{"compound": "o-HfO2", "space_group": "No. 29", "system": "nearest-neighbor F_O–V_O pair, charge 0, spin 1/2, on the O site with 3 Hf at a mean 2.10 Å and the O site with 4 Hf at a mean 2.18 Å, about C1 symmetry, nucleus: Hf with 7 O at 2.03 to 2.26 Å, 5.9 Å from the atom with the most spin", "method": "r2SCAN on HSE06 geometries", "remark": "hardly checked against measurements for such a metal; the electron may be partly the host's own; the orbital term is left out, and may be large; the isotropic part lacks core polarization", "isotropic component of the ¹⁷⁷Hf hyperfine tensor [MHz]": 9.42, "axial part (A∥ − A_iso)/2 of the ¹⁷⁷Hf hyperfine tensor [MHz]": 0.39}